Computed values

Task: estimate the PBEsol on HSE06 geometries result for the complex formed by aluminum at the gallium position and a gallium-site vacancy in wurtzite GaN (charge -2, spin 1/2, about C1 symmetry, nucleus: Ga with 4 N at 1.94 to 1.96 Å, 4.74 Å from the atom with the most spin).
Answer: ⁶⁹Ga nuclear quadrupole coupling eQV_zz/h 3.13 MHz and net unpaired spin inside the atomic Voronoi polyhedron 0.003 electrons

Q: What does DD-PBE0 on HSE06 geometries give for carbon at the oxygen position in monoclinic Ga2O3 (charge +3, spin 1/2, on the O site with 3 Ga at a mean 1.91 Å, about C1 symmetry, nucleus: Ga with 4 O at 1.79 to 1.95 Å, 2.59 Å from the atom with the most spin) (remark: this charge is never the stable one)?
A: The ⁶⁹Ga nuclear quadrupole coupling eQV_zz/h is 40.3 MHz and the net unpaired spin inside the atomic Voronoi polyhedron is 0.017 electrons.